Simulation summary

1. Ca2Mg2CdCuS6 in P31m: PBE (remark: doubtful: the cell and its end members may not have kept one structure) ΔE_mix vs. P-62m CaMgCuS3 and P-62m CaMgCdS3 0.539 meV atom⁻¹